Simulation summary

We ran Stillinger-Weber (force field) on rhombohedral Hg4 S1 Te6 Zn3 [R3m, rhombohedral] and found that its lowest optical phonon frequency at Γ (imaginary shown as negative) is 18.51 cm^-1.
When cubic Ag4PbBi intermetallic [F-43m, cubic] is calculated with PBEsol, the lowest optical phonon frequency at Γ (imaginary shown as negative) is 32.58 cm^-1.
We ran MACE-MPA-0 (machine-learned potential) on trigonal Co5Ru4Ni intermetallic [P3m1, trigonal] and found that its lowest optical phonon frequency at Γ (imaginary shown as negative) is 46.48 cm^-1.
When P2Se3 [P-3m1] is calculated with PBEsol+D3(BJ), the lowest optical phonon frequency at Γ (imaginary shown as negative) is 96.28 cm^-1.
We ran r2SCAN on rhombohedral ScNi2TaO6 (scandium nickel tantalum oxide) [R3, rhombohedral] and found that its lowest optical phonon frequency at Γ (imaginary shown as negative) is 156.7 cm^-1.
When hexagonal SrRh6Sn3P (strontium rhodium tin phosphide) [P-6m2, hexagonal] is calculated with PET-OMAD-S (machine-learned potential), the lowest optical phonon frequency at Γ (imaginary shown as negative) is 85.87 cm^-1.
We ran PBEsol on rhombohedral O2 Se1 Y4 [R-3m, rhombohedral] and found that its lowest optical phonon frequency at Γ (imaginary shown as negative) is 67.99 cm^-1.
We ran MACE-MPA-0 (machine-learned potential) on trigonal CuInNiSn2 intermetallic [P3m1, trigonal] and found that its lowest optical phonon frequency at Γ (imaginary shown as negative) is 49.85 cm^-1.
We ran MACE-MPA-0 (machine-learned potential) on trigonal CoTi2Cu2 intermetallic [P-3m1, trigonal] and found that its lowest optical phonon frequency at Γ (imaginary shown as negative) is 28.44 cm^-1.
When La3Mn2O7 [I4/mmm] is calculated with PBEsol (remark: doubtful), the lowest optical phonon frequency at Γ (imaginary shown as negative) is 54.95 cm^-1.
When MgGeN2 [Cm] is calculated with PBEsol, the lowest optical phonon frequency at Γ (imaginary shown as negative) is 139.4 cm^-1, the average high-frequency dielectric constant is 5.317 and the direction-averaged n(0) is 2.306.
When tetragonal ordered Cs0.5Li0.5Sn2Cl5 [I422, tetragonal] is calculated with MACE-MPA-0 (machine-learned potential), the lowest optical phonon frequency at Γ (imaginary shown as negative) is -165.2 cm^-1.
We ran PET-OMat-S (machine-learned potential) on orthorhombic Pb4CdTe5 (lead cadmium telluride) [Immm, orthorhombic] and found that its lowest optical phonon frequency at Γ (imaginary shown as negative) is -45.64 cm^-1.
We ran SevenNet-l3i5 (machine-learned potential) on hexagonal Na3Al3Ga2N6 (sodium aluminum gallium nitride) [P-6, hexagonal] and found that its lowest optical phonon frequency at Γ (imaginary shown as negative) is -297.4 cm^-1.
When orthorhombic Zr3Mo13 intermetallic [Amm2, orthorhombic] is calculated with PET-MAD-S 1.6 (machine-learned potential), the lowest optical phonon frequency at Γ (imaginary shown as negative) is 89.06 cm^-1.
When orthorhombic ordered Ga0.25Al0.75P [Pmm2, orthorhombic] (-0.75% isotropic strain within the (100) plane) is calculated with GAM, the lowest optical phonon frequency at Γ (imaginary shown as negative) is 100.3 cm^-1, the average high-frequency dielectric constant is 7.779 and the direction-averaged n(0) is 2.789.